Calculated properties

According to PBEsol ΔSCF on r2SCAN geometries, the vacancy-C pair (VO–CSi) in alpha-quartz silicon(IV) oxide (charge -2, atom: O with 1 C at 1.45 Å and 1 Si at 1.61 Å, 1.3 Å from the defect) (remark: such values missed their lab check) has an O 1s core-level shift relative to the perfect crystal of -2.36 eV.
At the HSE06 on r2SCAN geometries level, an O vacancy (charge +1) in a-InGaZnO4 (cooling rate 3 K/ps) (remark: not checked against measurements; a learned potential made the glass; such forms are almost never the stable ones; some sites may ionize in a larger cell) shows a site-averaged root-mean-square width of the overall ESR hyperfine envelope from In, Ga and H nuclei (30 sites) of 192.0 mT, a minimum standard deviation of the full EPR spectrum due to In, Ga and H hyperfine coupling among 30 sites of 45.3 mT, a standard deviation σ of the entire electron paramagnetic resonance spectrum due to indium, gallium and hydrogen hyperfine splittings, largest of 30 sites of 670.0 mT and a SD (1σ) of the rms width of the whole EPR hyperfine pattern (In, Ga and H nuclei, 30 sites) of 172.4 mT.
According to transition-state theory on r2SCAN+rVV10, the ligand transfer O* + SO2Cl2 → O-SO2Cl* + Cl*, which hands Cl to a top Hf atom (originally bonded to 6 O) on pristine monoclinic HfO2(-111) (periodic surface cell, 1.31 nm² in area) (remark: not checked against measurements; the barrier may be largely the molecule's release from another site; the ligand ends on another atom) has a log10 k_ads→TS (s⁻¹) at 150 °C, adsorbed state as reactant of 8.2, a log10 k_ads→TS (s⁻¹) at 250 °C, adsorbed state as reactant of 9.0 and a log10 k_ads→TS (s⁻¹) at 350 °C, adsorbed state as reactant of 9.5.
At the rev-vdW-DF2 level, the reaction CH3C(CH3)CH3* → CH3C(CH2)CH3* + H* on Ru(10-15) (remark: this method missed its lab check) shows an intrinsic activation energy of the surface step, from the adsorbed reactant of 0.08 eV.